When orthorhombic Sc2PbSb in Cmcm, No. 63 is calculated with OFR2, the formation energy is -0.75 eV/atom.

We ran r2SCAN on hexagonal MgCdCu3Al in P63mc, No. 186 and found that its density of states within about 0.4 eV of the Fermi level is 0.195 states/eV per atom.

When orthorhombic Li3PSe4 in Pmn21, No. 31 (-1.6% (010) biaxial strain) is calculated with HISS, the theoretical smallest direct gap is 3.362 eV.

We ran PBEsol on hexagonal Hf3Ta3GeSi2 in P-62m, No. 189 and found that its density of states within about 0.2 eV of the Fermi level is 0.905 states/eV per atom.

When rhombohedral AuZn5Ga4 in R-3m, No. 166 is calculated with PBEsol, the volume is 15.8 Å³/atom.

When trigonal Zn2Hg2SSe3 in P3m1, No. 156 (ε_biax = +2.4% in the (0001) plane, all other strains zero) is calculated with r2SCAN, the energy relative to the unstrained cell is 10.76 meV/atom and the mean in-plane stress, positive in tension is 2.781 GPa.

When cubic Tb3Ga5O12 in Ia-3d, No. 230 is calculated with TASK, the net magnetic moment is 0.90 μB/atom.

We ran MS0 on Cs2CdS2 in Ibam (remark: doubtful: it includes the strain energy of another functional's geometry) and found that its formation energy is -1.10 eV/atom.